compound	space group	theory	remark	heat of formation [eV atom⁻¹]
In5AlSb2As4	Pmm2	LAK	doubtful: it includes the strain energy of another functional's geometry	-0.39
TaWS4	P-6m2	LDA	-	-1.13
KAgV3O7	Fmmm	PBE+U	-	-2.15
La2CrO4	No. 139	GGA-PBEsol	-	-2.84
GePb2C3	No. 12	GGA-PBE	-	1.00
HfZr2TiS8	No. 121	MACE-MPA-0 (machine-learned potential)	-	-1.23
Cu3Co	No. 44	WC	-	0.14
NbMo3Se4Te4	P3m1	r²SCAN+rVV10	doubtful: it includes the strain energy of another functional's geometry	-0.54
Ce3ZrO8	No. 123	SevenNet-l3i5 (machine-learned potential)	-	-3.39
CoAgSn2	No. 164	MACE-MPA-0 (machine-learned potential)	-	0.01
Sn2CGe	Pmn21	GGA-PBEsol	-	0.54
SiGe	No. 156	GGA-PBEsol	-	0.03